Computed values

gas-phase dissociation LaCl3(NCMe) → LaCl3 + MeCN, NCMe: acetonitrile by CCSD(T)//ωB97X-D3(BJ) (remark: not checked against measurements) -> bond dissociation energy at 0 K 1.15 eV
densified SiO$_2$ glass, reaction Si-O + NH3 → Si-NH2 + H-O of one molecule with one Si-O bond, once reacted, at one 1.63-Å bond, selected as giving a low product energy, whose attacked Si carries 4 O and whose leaving O carries 2 Si set at 138° to the bond by r2SCAN+rVV10 (remark: the glass is a bond-switching model; other bonds change too) -> distance from the attacked Si to the leaving O 3.00 Å, distance from the attacked Si to the molecule's N 1.76 Å, distance from the molecule's N to the transferred H 3.41 Å, distance from the leaving O to the transferred H 0.97 Å